First-principles data

Compound, Case, Method, Remark, Result
Rh in place of one Ti atom 5.1 Å below the Si/Ti-terminated Ti5Si3(0001) surface, -, rev-vdW-DF2, this method missed its lab check on pure metals, "substitution energy (Rh taken from solid Rh, Ti returned to solid Ti) 0.40 eV"
"BCl3/GaN(10-10)-(NH2,H) with one NH2 on every top Ga and one H on every top N", "coverage 1.01 per nm², intact", r2SCAN+rVV10, -, deformation energy of the surface 0.57 eV; deformation energy of the adsorbate 1.64 eV; interaction energy of the deformed adsorbate and surface -4.18 eV; nonlocal dispersion term of the adsorption energy -0.39 eV; zero-point energy change on adsorption 0.03 eV; highest harmonic wavenumber of the adsorbate 965 cm-1